According to LDA+SOC, Ni3Sb (P63/mmc, #194) (under 20 GPa pressure) has a N(E) within ~0.2 eV of EF of 0.676 states/eV per atom.
According to vdW-DF2, Mn3FePd4 (P2/m, #10) (biaxial ε∥ = +1%, (001) plane) has a N(E) within ~0.2 eV of EF of 0.664 states/eV per atom, a spin polarization near EF of -53.89 % and a maximum atom-resolved spin moment of 3.750 Bohr magnetons.
At the DFT-HSE06 level, Mo2IrCo (P4/mmm, #123) shows a N(E) within ~0.2 eV of EF of 0.394 states/eV per atom and a Fermi velocity averaged over the Fermi surface of 8.639 10⁵ m/s.
According to DFT-r2SCAN, Ta3Ru (P4/mmm) (+1.5% biaxial strain in the (001) plane, other dimensions held) has a N(E) within ~0.2 eV of EF of 0.386 states/eV per atom, a Fermi velocity averaged over the Fermi surface of 6.049 10⁵ m/s, an E_strained − E_unstrained of 12.60 meV atom⁻¹ and a mean in-plane stress σ∥ (positive = tensile) of 7.947 GPa.
According to DFT-r2SCAN, Cd2Sn2STe3 (P4/mmm, #123) (in the Pb2Sn2STe3 lattice) has a N(E) within ~0.2 eV of EF of 0.192 states/eV per atom.
According to DFT-HSE06, GdCoC2 (Cc, #9) has a N(E) within ~0.2 eV of EF of 0.123 states/eV per atom, a spin polarization near EF of 68.14 % and a maximum atom-resolved spin moment of 7.010 Bohr magnetons.
According to DFT-PBEsol, TaV6 (I4/mmm, #139) (in the TaNb6 lattice) has a N(E) within ~0.2 eV of EF of 2.215 states/eV per atom, a VRH shear modulus G of 15.90 GPa, a modulus of elasticity (Hill average) of 43.84 GPa, an elastic stiffness coefficient c11 of 101.9 GPa, an elastic stiffness coefficient c12 of 37.54 GPa and an elastic stiffness coefficient c13 of 40.58 GPa.
According to DFT-r2SCAN, BaRu2SiP (I4mm, #107) has a N(E) within ~0.2 eV of EF of 0.399 states/eV per atom.
According to DFT-r2SCAN, W2MoCo3 (Pmm2, #25) has a N(E) within ~0.2 eV of EF of 1.081 states/eV per atom.
According to DFT-HSE06, LaGd2SnO (P4/mmm) (remark: not the ground state) has a N(E) within ~0.2 eV of EF of 0.665 states/eV per atom, a spin polarization near EF of 34.73 % and a maximum atom-resolved spin moment of 7.122 Bohr magnetons.
According to HISS, Ag2CuAl2 (I4/mmm, #139) (in the Ag2CuIn2 lattice) has a N(E) within ~0.2 eV of EF of 0.288 states/eV per atom.
At the PBEsol+SOC level, TiSnSe2Te2 (P2/m, #10) shows a N(E) within ~0.2 eV of EF of 0.511 states/eV per atom.
According to M06-SX, Ca2PdCuP2 (P-6m2) has a N(E) within ~0.2 eV of EF of 0.122 states/eV per atom.
At the WC level, TaMoRu3Co3 (P-4m2, #115) ([100], [001] shear strain component = +1.5%) shows a N(E) within ~0.2 eV of EF of 0.932 states/eV per atom.
According to BEEF-vdW, Zr3NbAl2C2 (P3m1, #156) (biaxial ε∥ = -1%, (0001) plane) has a N(E) within ~0.2 eV of EF of 0.375 states/eV per atom, an E_strained − E_unstrained of 2.862 meV atom⁻¹ and a mean in-plane stress σ∥ (positive = tensile) of -2.874 GPa.
According to rev-vdW-DF2, ZrRu3N4 (Cmmm, #65) has a N(E) within ~0.2 eV of EF of 0.951 states/eV per atom.
At the DFT-HSE06 level, SrPt2AlGe (P4/nmm, #129) shows a N(E) within ~0.2 eV of EF of 0.476 states/eV per atom.
According to DFT (LDA), CuSnZn2O4 (Imm2, #44) (under 2 GPa pressure) has a N(E) within ~0.2 eV of EF of 0.311 states/eV per atom.
According to rev-vdW-DF2, RuNiCu (Imm2, #44) (under 2.5 GPa pressure) has a N(E) within ~0.2 eV of EF of 1.526 states/eV per atom and a Fermi velocity averaged over the Fermi surface of 2.037 10⁵ m/s.
According to r²SCAN+rVV10, IrGeTe4 (P2/m) has a N(E) within ~0.2 eV of EF of 0.356 states/eV per atom, a VRH shear modulus G of 33.50 GPa, a modulus of elasticity (Hill average) of 84.87 GPa, a Poisson's ratio from the Hill-averaged bulk and shear moduli of 0.267, a vL (polycrystal) of 3.537 km/s and an aggregate shear-wave velocity VS of 1.994 km/s.
At the HISS level, Rh2CoPtAl4 (R-3m) (-2% biaxial strain in the (0001) plane) shows a N(E) within ~0.2 eV of EF of 0.129 states/eV per atom, a spin polarization near EF of 29.78 % and a maximum atom-resolved spin moment of 1.653 Bohr magnetons.
According to MS-PBEl, HfN (P63/mmc, #194) (-0.75% [0001] uniaxial strain) has a N(E) within ~0.2 eV of EF of 0.244 states/eV per atom, an E_strained − E_unstrained of 1.191 meV atom⁻¹ and a stress along the uniaxial loading direction (positive for tension) of -4.040 GPa.
At the LAK level, ScPdSn (P-62m, #189) (-2% [0001] uniaxial strain) shows a N(E) within ~0.2 eV of EF of 0.322 states/eV per atom.
At the DFT (LDA) level, RuPd8 (I4/mmm, #139) shows a N(E) within ~0.2 eV of EF of 1.811 states/eV per atom, a spin polarization near EF of 0.65 % and a maximum atom-resolved spin moment of 0.822 Bohr magnetons.